Ba$_{2}$O$_{6}$RhV [Fm$\bar{3}$m, #225] was studied in DFT (PBEsol) (remark: without LO-TO splitting), where its top optical phonon equals 707 cm-1.
CdS$_{2}$Zn [P$\bar{4}$m2, #115] was studied in HSE06 hybrid DFT, where its calculated smallest direct gap equals 2.370 eV.
MgO$_{2}$Zn [P$\bar{4}$m2, #115] (5 GPa) was studied in rigid-ion Morse (force field), where its volume equals 11.5 Å³/atom.
HfO$_{3}$Zn [R3c, #161] was studied in r2SCAN+D3(BJ)-ATM, where its energy of formation equals -2.89 eV/atom.